Formula & Space group & Case & Method & Remark & Result \\
\hline
I atom loss from gaseous GeClI$_3$ to form GeClI$_2$ & - & - & r2SCAN-D4//ωB97X-D3(BJ) & not checked against measurements & bond strength (BDE, 0 K) 2.24 eV \\
surface reaction BF$_3$_ads → BF$_2$_ads + F_ads on single-crystal Ir(211) & - & - & harmonic transition-state theory on RPBE//rev-vdW-DF2 & the reactant is unbound in this method, so this means little & lg(k$_{fwd}$/s⁻¹) at 200 °C 6.4; lg(k$_{fwd}$/s⁻¹) at 300 °C 7.3; lg(k$_{fwd}$/s⁻¹) at 400 °C 8.0 \\
gas-phase dissociation SeHEt → SeEt + H & - & - & B2GP-PLYP-D3(BJ)//ωB97X-D3(BJ) & not checked against measurements & bond strength (BDE, 0 K) 3.11 eV \\
the gas-phase dissociation TaOBr2 → TaOBr + Br & - & - & r2SCAN-D4//ωB97X-D3(BJ) & not checked against measurements; a ground state's spin is unsure & bond strength (BDE, 0 K) 4.65 eV \\
reaction Rh(CH3C(O)CHC(CH2)O)(acac)2* → Rh(acac)2* + CH3C(O)CHC(CH2)O* on Rh(211) & - & acac: acetylacetonate & harmonic transition-state theory on RPBE//rev-vdW-DF2 & - & lg(k$_{fwd}$/s⁻¹) at 200 °C 11.6; lg(k$_{fwd}$/s⁻¹) at 300 °C 12.2; lg(k$_{fwd}$/s⁻¹) at 400 °C 12.6; lg(k$_{rev}$/s⁻¹) at 300 °C, site-normalised, unit coverages 1.1 \\
Cu2O(100) with 5.6 bridging OH per nm² (a model of copper's native oxide) & - & tricarbonyl(trimethylenemethane)ruthenium adsorbed on a full inhibitor layer of bis(dimethylamino)dimethylsilane (bound by SiMe2(NMe2)2 + H* → SiC4H12N* + C2H7N; 1.4 per nm²), less one molecule per cell,, 1.43 nm² cell & transition-state theory on r2SCAN+rVV10 & not checked against measurements; with estimated vibrations & Arrhenius activation energy of molecular desorption at 250 °C 0.67 eV; log10 of the attempt frequency for molecular desorption in s⁻¹ at 250 °C 17.6; lg(k$_{des}$/s⁻¹), molecular desorption, T = 150 °C 9.6; lg(k$_{des}$/s⁻¹), molecular desorption, T = 250 °C 11.1; lg(k$_{des}$/s⁻¹), molecular desorption, T = 350 °C 12.2 \\
monoclinic HfO$_2$ & P2$_1$/c, monoclinic & magnesium dopant on a hafnium site, net spin 2 μB at charge +2 and 1 μB at charge +1 & DD-r2SCAN & the same atoms are lower as another defect; the host itself traps this carrier about as well & charge-state transition level (2+/+) referenced to the VBM 0.63 eV; charge-state transition level (2+/+) under the CBM 5.95 eV \\
gas-phase dissociative ionization e⁻ + SnMe2(OH)2 → SnMe(OH)2⁺ + CH3 + 2 e⁻ & - & - & ωB97M-V//ωB97X-D3(BJ) & not checked against measurements & thermochemical threshold at 0 K 10.12 eV \\
Si(001)/SiO$_2$/ZrO$_2$ stack & - & mean line of the regular Si atoms inside the amorphous SiO2 on the channel's lower face in a stack & r2SCAN ΔSCF on HSE06 geometries & one small model of the interface; the frozen core made Si's shifts 12% too large in test molecules; includes this model's interface dipole & core-level shift (CLS) of Si 2p from its mean binding energy at interior sites of the silicon layer 3.99 eV \\
Ta$_5$N$_6$ & P6$_3$/mcm, hexagonal & Al$_{\mathrm{i}}$ migration & r2SCAN meta-GGA & - & QTAIM (Bader) net atomic charge of Al at the saddle point 2.53 e; local magnetic moment on Al in the transition state 0.0 μB; transition-state relaxation volume 7.1 Å³; nearest aluminum-nitrogen distance at the transition state 1.97 angstrom \\
gas-phase bond fission of AlCl2(OSiH3) yielding AlCl(OSiH3) + Cl & - & - & ωB97M-V//ωB97X-D3(BJ) & not checked against measurements & bond strength (BDE, 0 K) 5.08 eV \\
the reaction cyclo[CH(O)CH2CH2CHCHCH]* → cyclo[CH(O)CH2CHCHCHCH]* + H* on Mo(110) & - & - & RPBE//rev-vdW-DF2 & not checked against measurements & ΔE$_r$ (each adsorbed species calculated separately) -0.40 eV \\
gaseous AuCl(PH3)⁻ & - & doublet, anion of: chloro(phosphine)gold & ωB97X-D3(BJ) & the ion may have a lower form & Au–Cl separation 2.387 angstrom; Au–P separation 2.339 angstrom; Cl–Au–P angle 173 deg \\
heterostructure of SiO$_2$ on 4H-SiC with (11-20) substrate orientation & - & O atom (bonded to 2 Si at 1.61 to 1.62 Å with an angle of 130°; 4.1 Å into the amorphous SiO2 from the interface) in a stack & r2SCAN ΔSCF on HSE06 geometries & atoms' shifts narrowly missed their lab check; one small model of the interface & O 1s chemical shift from the average binding energy in the bulk-like region of the amorphous SiO$_2$ -0.16 eV \\
reaction RuCl2(CO)3(g) + CH3OH(g) → Ru(s) + HCHO(g) + 3 CO(g) + 2 HCl(g) & - & - & RPBE//rev-vdW-DF2 & this method missed its lab check, putting depositions too far uphill & ΔE$_{el}$ for the reaction 3.14 eV; Gibbs reaction energy at 200 °C, all gases at 1 bar each 0.12 eV; Gibbs reaction energy at 300 °C, all gases at 1 bar each -0.41 eV; Gibbs reaction energy at 400 °C, all gases at 1 bar each -0.95 eV \\
freestanding (100)-oriented ZrO$_2$ thin film 4 cation layers thick, cut from the ferroelectric orthorhombic Pca2_1 phase & - & polar axis c, with 2 H2O taken up on each face per 26 Å² cell & r2SCAN+rVV10 & not checked against measurements; sensitive to the arrangement of H; the k-mesh can miss a band edge & electron affinity E$_{vac}$ − E$_C$ (bulk E$_C$, avg. of both faces) 1.90 eV \\